Calculated properties

Formula	Space group	Case	Theory	Remark	Lattice thermal conductivity at 300 K with defect scattering from the mass difference only [W m-1 K-1]
3C-SiC	F-43m	Ti dopant on a C site, charge +2, Ti relaxed off the site, like an interstitial beside a vacancy, no free-carrier scattering, 1e20 defects/cm³	r2SCAN + T-matrix and Boltzmann transport	this method missed its lab check on dopants that give free carriers; may not be converged in the phonon mesh	303